{"compound": "tetragonal cadmium lead selenide (CdPb4Se5)", "space_group": "I4/mmm", "system": "biaxial ε∥ = +1%, (110) plane", "method": "DFT (PBEsol)", "energy relative to the unstrained cell [meV/atom]": 2.327, "mean in-plane stress, positive in tension [GPa]": 1.320}
{"compound": "orthorhombic yttrium silicide (YSi3)", "space_group": "Cmcm", "system": "at 2 GPa", "method": "DFT (r2SCAN)", "density of states within about 0.2 eV of the Fermi level [states/eV per atom]": 0.293, "shear modulus (Hill average) [GPa]": 69.64, "Young's modulus (Hill average) [GPa]": 169.3, "Poisson's ratio (Hill average)": 0.216, "longitudinal speed of sound in a polycrystal [km/s]": 7.060, "transverse speed of sound in a polycrystal [km/s]": 4.250}
{"compound": "monoclinic tetrafluorogermane (GeF4)", "space_group": "C2/c", "method": "rev-vdW-DF2", "mean electron mass [m_e]": 0.75}
{"compound": "monoclinic manganese silicide (Mn5Si2)", "space_group": "C2/m", "method": "PET-OMat-S (machine-learned potential)", "bulk modulus [GPa]": 188}
{"compound": "C18H12Br4", "space_group": "P-1", "system": "at 2 GPa", "method": "BEEF-vdW", "computed smallest direct gap [eV]": 1.346}
{"compound": "orthorhombic Mg-Ti-Ag compound MgTiAg4", "space_group": "Cmmm", "system": "ε_[100] = -1.5%, uniaxial", "method": "HSE12", "volume [Å³/atom]": 17.1}
{"compound": "triclinic C8H26Al2N4", "space_group": "P-1", "system": "at 3 GPa", "method": "evGW0@r2SCAN", "computed band gap [eV]": 6.37}
{"compound": "trigonal potassium cadmium chromium bromide (KCdCrBr6)", "space_group": "P312", "system": "(0001) plane strained biaxially by +1%, remaining dimensions unchanged", "method": "DD-PBE0", "net moment [μB/atom]": 0.33}
{"compound": "GaNCl", "space_group": "C2/m", "method": "MVS", "hole mass (harmonic mean over directions) [m_e]": 1.187}
{"compound": "Nb6CuAsP", "space_group": "P-6", "system": "-1.2% biaxial strain in the (0001) plane", "method": "hybrid DFT (HSE06)", "volume [Å³/atom]": 16.2}
{"compound": "MnBi2S4", "space_group": "C2/m", "system": "spins ferromagnetic", "method": "DFT (PBEsol)", "remark": "doubtful: the gap is so narrow that the bands may be inverted", "hole mass (harmonic mean over directions) [m_e]": 0.406}
{"compound": "rhombohedral indium bismuth sulfide (InBiS2)", "space_group": "R-3m", "method": "DFT (PBEsol)", "energy of formation [eV/atom]": -0.44}
{"compound": "NbTa5Mo6", "space_group": "Immm", "method": "DFT (PBEsol)", "volume [Å³/atom]": 16.3}
{"compound": "rhombohedral yttrium titanium nitride (Y5Ti3N8)", "space_group": "R-3m", "system": "C2/m site ordering, fraction of unlike pairs = 50%", "method": "DFT (PBEsol)", "density of states within about 0.4 eV of the Fermi level [states/eV per atom]": 0.268, "energy relative to the R-3m order [meV/atom]": 0.000}
{"compound": "orthorhombic potassium silver gold bromide (K8AgAuBr6)", "space_group": "Immm", "method": "PET-OMAD-S (machine-learned potential)", "shear modulus (Hill average) [GPa]": 7.44, "Young's modulus (Hill average) [GPa]": 18.89, "Poisson's ratio (Hill average)": 0.269, "longitudinal speed of sound in a polycrystal [km/s]": 2.728, "transverse speed of sound in a polycrystal [km/s]": 1.534, "elastic Debye temperature [K]": 153.9}
{"compound": "tetragonal Fe-Pt-Ga compound FePt2Ga", "space_group": "I4/mmm", "system": "ε_[001] = -2%, uniaxial", "method": "DFT (PBEsol)", "volume [Å³/atom]": 13.9}